Task: estimate the r2SCAN result for VGeSi in No. 153.
Answer: enthalpy of formation -0.26 eV/atom

Task: estimate the r2SCAN result for SrRu2GeN in Cmcm.
Answer: enthalpy of formation -0.49 eV/atom

Task: estimate the r2SCAN result for HfMn2Pt9 in P4/mmm.
Answer: ρλ product along the least favorable axis 14.6 ×10⁻¹⁶ Ω m² and spin polarization of the current 7 %

Task: estimate the r2SCAN+rVV10 result for C12H13NO6 in P-1.
Answer: principal EFG component Vzz at the N site -4.82 ×10²¹ V/m², EFG asymmetry parameter η at the N site 0.60, magnitude of CQ(N) 2.38 MHz and max. NQR freq. (N) 2.14 MHz